DFT results

PBE run on delafossite LaCuO2 (R-3m, #166) finished: ρ = 5.298 g cm⁻³, mean nearest-neighbour (NN) spacing = 1.975 angstrom, unit-cell edge length a = 3.866 angstrom, c-axis length = 17.03 angstrom, mean bond length between the La site and its 6 nearest neighbours = 2.456 angstrom; vs experimental value: a = 3.833, c = 17.092 Å (delafossite)
PBE run on body-centered cubic Ag finished: ρ = 9.974 g cm⁻³, mean nearest-neighbour (NN) spacing = 2.857 angstrom, unit-cell edge length a = 3.299 angstrom, mean bond length between the Ag site and its 8 nearest neighbours = 2.857 angstrom; vs experimental value: Ag (phase not stated): density = 10.5 g/cm³ (293 K, cubic)
r2SCAN+D3(BJ) run on monoclinic ZnSeCl (P2_1/m, #11) finished: ρ = 4.611 g cm⁻³, mean nearest-neighbour (NN) spacing = 2.365 angstrom, unit-cell edge length a = 3.899 angstrom, lattice constant b = 5.085 angstrom, c-axis length = 6.554 angstrom, conventional-cell β = 94.71 degrees
PBE run on cubic SrHfO3 finished: ρ = 7.361 g cm⁻³, mean nearest-neighbour (NN) spacing = 2.240 angstrom, unit-cell edge length a = 4.138 angstrom, mean bond length between the Hf site and its 6 nearest neighbours = 2.069 angstrom; vs experimental value: a = 4.08 Å (perovskite, cubic perovskite cell); SrHfO3 (orthorhombic perovskite, Pnma): density = 7.6 g/cm³
PBEsol run on monoclinic AgSbO2 (C2/m, #12) finished: ρ = 6.488 g cm⁻³, mean nearest-neighbour (NN) spacing = 2.057 angstrom, unit-cell edge length a = 12.18 angstrom, lattice constant b = 3.274 angstrom, c-axis length = 6.744 angstrom, conventional-cell β = 94.82 degrees
PBE run on CdTiSb2 (P3m1) finished: ρ = 5.864 g cm⁻³, mean nearest-neighbour (NN) spacing = 2.801 angstrom, unit-cell edge length a = 4.596 angstrom, c-axis length = 6.251 angstrom, mean bond length between the Ti site and its 4 nearest neighbours = 2.821 angstrom
PBE run on ZrSSe (R3m) finished: ρ = 4.412 g cm⁻³, mean nearest-neighbour (NN) spacing = 2.616 angstrom, unit-cell edge length a = 7.556 angstrom, c-axis length = 18.47 angstrom, mean bond length between the Zr site and its 6 nearest neighbours = 2.642 angstrom
PBE run on monoclinic Mn3NiSb3As5 (Pm, #6) (remark: not the ground state) finished: ρ = 7.467 g cm⁻³, mean nearest-neighbour (NN) spacing = 2.446 angstrom, unit-cell edge length a = 5.554 angstrom, lattice constant b = 3.059 angstrom, c-axis length = 12.61 angstrom, conventional-cell β = 90.94 degrees
PBE+D3(BJ) run on hexagonal ordered AlSe0.5S0.5 (P-6m2, #187) finished: ρ = 2.985 g cm⁻³, mean nearest-neighbour (NN) spacing = 2.382 angstrom, unit-cell edge length a = 3.636 angstrom, c-axis length = 16.03 angstrom, mean bond length between the Al site and its 4 nearest neighbours = 2.428 angstrom
PBE run on hexagonal Si3P4 (P6_3/m, #176) finished: ρ = 2.268 g cm⁻³, mean nearest-neighbour (NN) spacing = 2.255 angstrom, unit-cell edge length a = 9.786 angstrom, c-axis length = 3.676 angstrom, mean bond length between the P site and its 3 nearest neighbours = 2.258 angstrom
PBEsol run on orthorhombic InGaB2N4 (Amm2, #38) finished: ρ = 5.917 g cm⁻³, mean nearest-neighbour (NN) spacing = 1.724 angstrom, unit-cell edge length a = 2.868 angstrom, lattice constant b = 5.780 angstrom, c-axis length = 8.875 angstrom, mean bond length between the In site and its 4 nearest neighbours = 2.056 angstrom
PBE run on triclinic Pb4AsTe2Br (P1, #1), P1-ordered finished: ρ = 7.613 g cm⁻³, mean nearest-neighbour (NN) spacing = 3.080 angstrom, unit-cell edge length a = 7.895 angstrom, lattice constant b = 9.132 angstrom, c-axis length = 9.181 angstrom
rev-vdW-DF2 run on rhombohedral PbZnSe2 (R-3m, #166) finished: ρ = 6.372 g cm⁻³, mean nearest-neighbour (NN) spacing = 2.651 angstrom, unit-cell edge length a = 4.105 angstrom, c-axis length = 46.14 angstrom, average distance from the Se site to the atoms in its nearest-neighbour shell = 3.092 angstrom
PBE run on SnGe3 (I-42d) finished: ρ = 5.220 g cm⁻³, mean nearest-neighbour (NN) spacing = 2.551 angstrom, unit-cell edge length a = 5.993 angstrom, c-axis length = 11.93 angstrom
PBE run on wurtzite SnC (P6_3mc, #186) finished: ρ = 6.645 g cm⁻³, mean nearest-neighbour (NN) spacing = 2.195 angstrom, unit-cell edge length a = 3.585 angstrom, c-axis length = 5.869 angstrom, mean bond length between the Sn site and its 4 nearest neighbours = 2.197 angstrom
PBEsol run on orthorhombic Fe2Ga (Cmmm, #65) finished: ρ = 8.329 g cm⁻³, mean nearest-neighbour (NN) spacing = 2.405 angstrom, unit-cell edge length a = 4.071 angstrom, lattice constant b = 7.044 angstrom, c-axis length = 2.523 angstrom, mean bond length between the Ga site and its 14 nearest neighbours = 2.646 angstrom